First-principles data

transition-state theory on optB88-vdW//r²SCAN+rVV10 (no better than guessing on published processes) run on adsorbate-free TiN(100) versus a-Si3N4 with coverages of 4.3 NH2 nm⁻² and 4.3 NH nm⁻², initial uptake of bis(ethylcyclopentadienyl)ruthenium after the inhibitor 1,3-dimethylimidazol-2-ylidene (100 Pa; a layer with a one-molecule gap in each cell wherever it stays), precursor partial pressure 10 Pa (remark: r2SCAN+rVV10 missed its lab check on sticking probabilities; first steps on ideal surfaces, not a film's selectivity; one patch of a glass that a learned potential made; the limits are for a further step that takes 1 s or no time; the slab has a lower form; this approach missed its lab check on selectivity; uptake on Si3N4 is rough; uptake on TiN(100) is rough) finished: lower bound on log₁₀(r_TiN(100)/r_Si3N4) at 150 °C = 14.2, upper-bound log10 uptake-rate ratio TiN(100)/Si3N4 at 150 °C = 17.1